Simulation summary

non-crystalline Ga-Zn oxide of metal composition Ga:Zn = 5:1, O atom (of those within 4 Å) whose 1s level changes most at an O vacancy (charge 0) / LAK with a full core hole on r2SCAN geometries (remark: such values missed their lab check; a learned potential made the glass; some sites include a lasting rearrangement of the glass) / shift of the O K-edge absorption centroid relative to the same atom without the defect, mean over the 7 sites bonded to 3 Ga -0.06 eV / O K-edge absorption centroid shift relative to the same atom without the defect, averaged over the 3 sites coordinated by 3 Ga and 1 Zn -0.09 eV
In-Ga-Zn oxide (amorphous, 2:3:1 metal atomic ratio), hydroxyl's O at interstitial H (charge +1) / r2SCAN with half a core hole (remark: such values missed their lab check; a learned potential made the glass; some sites aren't minima in HSE06; some sites include a lasting rearrangement of the glass) / 34-site average of the O K-edge NEXAFS centroid shift with respect to the same atom in the defect-free cell 1.36 eV / O K-edge absorption centroid shift relative to the same atom without the defect, minimum over 34 sites 0.89 eV / shift in the center of gravity of the O K-edge absorption spectrum relative to the same atom in the defect-free structure, highest value among 34 sites 2.03 eV / O K-edge NEXAFS centroid shift scatter (1σ, N = 34 sites) 0.29 eV / shift of the O K-edge absorption centroid relative to the same atom without the defect, mean over the 4 sites bonded to 2 Ga 1.25 eV / O K-edge absorption centroid shift relative to the same atom without the defect, averaged over the 3 sites coordinated by 2 In and 1 Zn 1.54 eV